Q: What does HSE06-D3(BJ)//r²SCAN+rVV10 give for the reaction O-H* + GaMe3 → O-GaMe2* + CH4 (first ligand exchange) on Si(100)-(2×1), with one OH and one H on each dimer, and every OH on the same side of the row (1.18 nm² cell) (remark: not checked against measurements; includes a rearrangement after desorption)?
A: The desorption energy of the gaseous product is -0.10 eV.

Task: estimate the HSE06-D3(BJ)//r²SCAN+rVV10 with a CCSD(T) cluster correction result for the etch step (*O)3ZrF + HF(g) + H2O(g) → (*O)2ZrF2···*OH + H2O(g) (HF adding across the Zr-O back bond, with H2O as the proton's relay; Zr in place of the reacting Si atom) on α-cristobalite SiO2(101) with 4.9 single silanols per nm² (1.63 nm² cell) (remark: not checked against measurements; a better way to the gas may need less).
Answer: desorption energy of the gaseous product 0.77 eV

Q: What does ωB97M-V//r²SCAN+rVV10 give for the reaction O-H* + O-MoO2Cl* → (O)2MoO2* + HCl (later ligand exchange; following O-H* + MoO2Cl2 → O-MoO2Cl* + HCl; the grafted Mo is bonded to two O of the surface) on monoclinic HfO₂(1̄11) with hydroxyl coverages of 2.3 OH/nm² (terminal) and 2.3 OH/nm² (bridging) (surface supercell of 1.31 nm²) (remark: not checked against measurements; includes a rearrangement after desorption)?
A: The desorption energy of the gaseous product is -1.04 eV.

Q: What does HSE06-D3(BJ)//r²SCAN+rVV10 give for the reaction H* + H* → H2(g) (recombinative desorption; both atoms leave one Ge atom) with both atoms from the first of two neighbouring top atoms that aren't dimerised (GeH-H and SnH-H) on H-covered Ge(001)-2×1 (2.56 nm² cell) (remark: not checked against measurements; includes a rearrangement after desorption)?
A: The desorption energy of the gaseous product is -0.15 eV.

Task: estimate the r²SCAN+rVV10 result for the etch step *OH + *OH → *O + H2O(g) (H2O forming from OH and a neighbouring OH; once the site has reacted with 2 HF) on bare SrO-terminated tetragonal SrTiO₃(001) (cell area 1.21 nm²) (remark: not checked against measurements; a better way to the gas may need less).
Answer: desorption energy of the gaseous product 1.12 eV

Q: What does r²SCAN+rVV10 give for the reaction O-H* + Zr(NMe2)4 → O-Zr(NMe2)3* + HNMe2 (first ligand exchange) on monoclinic ZrO₂(001) with a bridging hydroxyl coverage of 7.5 OH/nm² (surface supercell of 1.07 nm²) (remark: not checked against measurements; includes a rearrangement after desorption; other bonds change too)?
A: The desorption energy of the gaseous product is 0.05 eV.

Q: What does HSE06-D3(BJ)//r²SCAN+rVV10 give for the etch step *Ga + *NH2 + HF(g) → *Ga-F + NH3(g) (HF turning NH2 into NH3; once the site has reacted with 1 HF) on GaN(101̄0) surface with one OH on every surface Ga atom and one H on every surface N atom (in-plane cell area of 0.99 nm²) (remark: not checked against measurements; a better way to the gas may need less)?
A: The desorption energy of the gaseous product is 0.58 eV.

Task: estimate the HSE06-D3(BJ)//r²SCAN+rVV10 result for the ligand transfer F* + SiHCl(CH3)2 → Cl* + SiHF(CH3)2, which hands Cl to a top La atom (originally bonded to 9 F) on LaF₃ (0001) (cell area 1.33 nm²) (remark: not checked against measurements; includes a rearrangement after desorption).
Answer: desorption energy of the gaseous product -0.16 eV

Task: estimate the HSE06-D3(BJ)//r²SCAN+rVV10 result for the reaction H* + H* → H2(g) (recombinative desorption) at two neighbouring atoms of a step's edge (Ge-H and Ge-H) on H-covered Si(001)-2×1 with unrebonded SB steps (4.73 nm² cell) (remark: not checked against measurements; a state with two lone dangling bonds may have a lower, spin-polarized form; includes a rearrangement after desorption; its electronic state is in doubt).
Answer: desorption energy of the gaseous product -0.06 eV

Q: What does r²SCAN+rVV10 give for the reaction O-H* + Ru(EtCp)2 → O-Ru(EtCp)* + EtCpH (first ligand exchange) on hydroxylated α-Al₂O₃(0001) with 15.3 bridging OH/nm² (surface supercell of 1.37 nm²) (remark: not checked against measurements; includes a rearrangement after desorption)?
A: The desorption energy of the gaseous product is -0.69 eV.

Q: What does rev-vdW-DF2//r²SCAN+rVV10 give for the etch step *MoO2Cl + *Cl → MoO2Cl2(g) (the Mo is an adatom, and takes Cl from the terrace) on Mo(110) with 5.4 Cl per nm² on its terrace (1.12 nm² cell) (remark: not checked against measurements)?
A: The desorption energy of the gaseous product is 4.41 eV.

Q: What does r²SCAN+rVV10 give for the etch step (*N)2(*NH)SiF + HF(g) + H2O(g) → (*N)(*NH)SiF2 + *NH + H2O(g) (HF breaking the Si-N back bond (to *N), with H2O as the proton's relay) on amorphous Si₃N₄ functionalized with NH₂ (4.3/nm²) and NH (4.3/nm²) (attack on the 1.78 Å bond of the Si with pre-reaction bonds to F (1.61 Å) and N (1.70, 1.78, 1.82 Å), in a cell of 1.16 nm²) (remark: not checked against measurements; a better way to the gas may need less; its edge-sharing tetrahedra may be unusually reactive; one patch of a glass that a learned potential made; one site of one small amorphous model; the surface is metastable, as it has a lower form)?
A: The desorption energy of the gaseous product is 0.58 eV.

Task: estimate the r²SCAN+rVV10 result for the reaction Ga(CH3)3(g) + H* → Ga(CH3)2* + CH4(g) (exchange with a surface group; the molecule's C atom bonds to the surface group's H atom, and the rest of the molecule stays on the surface) at a surface N atom on H-covered (0001̄) surface of AlN (H adatoms at 0.75 per surface atom, 1.00 nm² cell) (remark: not checked against measurements; includes a rearrangement after desorption).
Answer: desorption energy of the gaseous product -0.09 eV

Q: What does rev-vdW-DF2//r²SCAN+rVV10 give for the reaction O-H* + Hf(NMe2)4 → O-Hf(NMe2)3* + HNMe2 (first ligand exchange) on hydroxylated MgO(111), 13.1 bridging OH/nm² (surface supercell of 0.91 nm²) (remark: not checked against measurements; includes a rearrangement after desorption)?
A: The desorption energy of the gaseous product is -0.06 eV.

Q: What does rev-vdW-DF2//r²SCAN+rVV10 give for the etch step *IrF4 + *F → IrF5(g) (the Ir is an adatom, and takes F from the terrace) on Ir(111) with 8.8 F/nm² on the terrace (cell area 1.02 nm²) (remark: not checked against measurements; its electronic state is in doubt; the open-shell product is less sure)?
A: The desorption energy of the gaseous product is 2.90 eV.

Task: estimate the rev-vdW-DF2//r²SCAN+rVV10 result for the etch step *RuO2 + *F → RuO2F(g) (the Ru is an adatom, and takes F from the terrace) on Ru(0001) with 4.0 F/nm² on the terrace (cell area 1.01 nm²) (remark: not checked against measurements; a structure isn't fully relaxed; the open-shell product is less sure).
Answer: desorption energy of the gaseous product 3.81 eV